- (110) PtFeHf2Sb2 surface in I-42d, no. 122, 6.6 Å film: r²SCAN (remark: doubtful) highest spin moment of any atom 2.340 μB
- V3Lu2O8 in C2/m, no. 12: r²SCAN average volume per atom 12 Å3/atom
- (100) AuLiS2 surface in C2/m, no. 12, 10.1 Å film: HSE06 ionization potential 6.5 eV
- IrPt6Pd in P4/mmm: GAM DOS within ~0.4 eV of EF 1.554 states/eV per atom
- PdTeI in P42/mmc: GGA-PBEsol calculated bandgap energy 0.0 eV
- (110) Sn4SeTe3 surface in P2/c, no. 13, 11.1 Å film: GGA-PBEsol E_vac − E_CBM 3.8 eV
- Ag2CsCl3 in Cmcm, no. 63: GGA-PBEsol formation energy from the elements -1.0 eV per atom
- AlIrFeTa in I-4m2, no. 119: r²SCAN DOS within ~0.4 eV of EF 0.370 states/eV per atom, highest spin moment of any atom 1.910 μB
- (110) HgIn6Te4 surface in P-1, no. 2, 4.0 Å film: MS-PBEl ionization potential 4.6 eV
- ZrTi3NbN5 in R3m, neutral Nb-on-Zr antisite, 40-atom cell: HSE06 (remark: doubtful: the cells may differ in a second way, such as a distortion that only some of them made, so their differences needn't come from the stated change) DOS within ~0.4 eV of EF 0.318 states/eV per atom
- AlInSc, (11-20)-oriented film, about 14 Å thick, with Mg for the outermost Al: N12 DOS within ~0.2 eV of EF 0.646 states/eV per atom
- Nb2Mo3N5 in P-6m2, neutral Mo vacancy (site 1 of 2), 40-atom cell: GGA-PBEsol DOS within ~0.4 eV of EF 0.377 states/eV per atom
- CaMgC3 in Pmn21: GGA-PBEsol (remark: doubtful: the cell and its end members may not have kept one structure) energy of mixing ΔE_mix (reference states: Mg2C3 and Ca2C3, both in space group Pnnm) 18.46 meV atom⁻¹
- (110) FeFr3F6 surface in Fm-3m, no. 225, 13.5 Å film: r2SCAN+rVV10 ionization potential 5.5 eV
- CaSiN2 in I-42d, no. 122, Bi_Si defect, 1 in 16: OFR2 total magnetic moment per cell 0.999 μB, highest spin moment of any atom 0.145 μB
- GaSb in R-3m, no. 166: GGA-PBEsol DOS within ~0.4 eV of EF 0.087 states/eV per atom